First-principles data

According to r2SCAN+rVV10, the band of the Si-O stretch of O bonded to Ge and Si (mixed with the Ge-O stretch of O bonded to Ge and Si; one mode per cell) at the reacting site after the step Ge-O-H* + HfCl4 → Ge-O-HfCl3* + HCl (earlier: GeCl4 binds at O-H and loses Cl as HCl, then H2O replaces the grafted group's Cl with OH, releasing HCl (three times)) on α-cristobalite SiO₂(101) slab bearing 4.9 single silanols (≡Si-OH) per square nanometer of surface (1.6 nm² cell) (remark: such values missed their lab check in r2SCAN+rVV10; the product may have lower forms) has a harmonic wavenumber of 1017 cm-1 and a harmonic wavenumber with D in place of H of 1019 cm-1.